Simulation summary

- WS2(0001)/MgPSe3(0001) heterojunction: r²SCAN+rVV10 with HSE06 band edges valence band step from the substrate to the film 1.14 eV, conduction band step from the substrate to the film -0.36 eV
- YGe3(010) deposited on CaHI(001): r²SCAN+rVV10 minimum atom–atom distance between film and substrate 3.22 Å, interfacial dipole -0.16 eV